Task: estimate the transition-state theory on optB88-vdW//r²SCAN+rVV10 (no better than guessing on published processes) result for the initial uptake of RuO4 after the inhibitor butylamine (100 Pa; a layer with a one-molecule gap in each cell wherever it stays) on bare TiN(100) versus amorphous SiO<sub>2</sub> with 4.1 OH per nm² (precursor at 10 Pa) (remark: r2SCAN+rVV10 missed its lab check on sticking probabilities; first steps on ideal surfaces, not a film's selectivity; one patch of a glass that a learned potential made; the limits are for a further step that takes 1 s or no time; the slab has a lower form; this approach missed its lab check on selectivity; uptake on TiN(100) is rough).
Answer: lower limit of log10 of the uptake rate on TiN(100) over that on SiO<sub>2</sub> at 150 °C 10.1, lower limit of log10 of the uptake rate on TiN(100) over that on SiO<sub>2</sub> at 250 °C 9.0, lower limit of log10 of the uptake rate on TiN(100) over that on SiO<sub>2</sub> at 350 °C 8.2, upper limit of log10 of the uptake rate on TiN(100) over that on SiO<sub>2</sub> at 150 °C 22.2, upper limit of log10 of the uptake rate on TiN(100) over that on SiO<sub>2</sub> at 250 °C 21.1 and upper limit of log10 of the uptake rate on TiN(100) over that on SiO<sub>2</sub> at 350 °C 20.3